Within RPBE, diffusion of the interstitial H along the Σ7 (321)[-111] symmetric tilt grain boundary in CsCl-type NiAl (remark: not checked against measurements) is found to have an E_segr vs the same defect in bulk NiAl (<0 = bound) of -0.47 eV.
diffusion of the interstitial C along the coincidence interface of NiAl(110) with N-terminated wurtzite AlN(000-1) (coincidence-site match of 8:11 surface cells, θ = 12.4°, AlN strain 3.7%, -2.7%) was studied in PBEsol (remark: the same calculation in r2SCAN missed its lab check; an idealized interface; some host atoms leave their sites in the lowest form), where its E_segr vs the same defect in bulk NiAl (<0 = bound) equals -1.82 eV.